First-principles data

| compound | system | functional | remark | mean nearest-neighbor distance of C [Å] | displacement of C from the lattice site [Å] | mean nearest-neighbor distance of the replaced atom in the undoped host [Å] |
|---|---|---|---|---|---|---|
| F-43m AlSb containing 5.4×10²⁰ cm⁻³ of C_Sb defects (3.12% of Sb sites) | neutral dopants periodically arranged on sites of -43m symmetry, undoped lattice constants from r2SCAN+rVV10 | DFT-r2SCAN | not checked against measurements | 2.046 | 0.00 | 2.667 |